First-principles data

DFT (LDA) gives tetragonal SrCaZrTiO<sub>6</sub> (I-4, No. 82) a calculated electronic band gap of 2.90 eV.
PBE+D3(BJ) predicts that In4S3Te3 (P2/m) has a calculated electronic band gap of 0.00 eV.
HSE06@PBE gives tetragonal PbGeC<sub>2</sub> (P-4m2, No. 115) (-1% uniaxial strain along [110]) a calculated electronic band gap of 1.12 eV.
rev-vdW-DF2 predicts that ordered ReS1.5Te0.5 (Pmn21) has a calculated electronic band gap of 0.00 eV.